crystal & system & theory & maximum restoring force on the H atom [eV/Å] & upward displacement of the H atom at maximum force [Å] & emission angle with respect to the normal at the moment the hydrogen escapes the surface [deg] & surface-parallel component of the H kinetic energy at escape [eV] & instantaneous kinetic energy of the substrate atoms as the H breaks clear [eV] & largest displacement of any substrate atom when the hydrogen atom breaks free of the surface [Å] \\
\hline
Si(111)–H (one H per top Si atom) modified by 3.5 nm⁻² of added H & recoil ejection of H from the surface, kick along the outward normal to the H atom, which has 1 H-Si bond to the surface and is outermost, 1.15 nm² cell at 0 K, one trajectory after a recoil of 4.112 eV & r²SCAN molecular dynamics & 2.74 & 0.80 & 45 & 0.20 & 0.04 & 0.19 \\